First-principles data

At the r2SCAN with HSE06 band edges level, a Mn-on-Hf substitution (Mn_{Hf}) in ordered Hf₀.₅Zr₀.₅O₂ in P1̄ (ordered alloy) (remark: not converged with the cell's size; less sure for a partly filled d or f shell; the carriers may be the host's own; a charge may not be stable; the host's gap may be too narrow; this method missed its lab check) shows a (2+/1+) level relative to the valence band maximum of 0.42 eV and a (2+/1+) level's depth below the conduction band minimum of 4.96 eV.
At the DD-r2SCAN level, a pair made of a N interstitial defect and a Ta-on-Hf substitution (Nᵢ–Ta_{Hf}) in monoclinic HfO₂ in P2₁/c (minimum-energy configuration at every charge state) (remark: the pair may not be bound; not checked against measurements) shows a (3+/2+) level relative to the valence band maximum of 2.26 eV, a d(ET − EV)/dp, +3/+2 level of -15 meV/GPa and a ∂(E_CBM − ε(+3/+2))/∂P of 23 meV/GPa.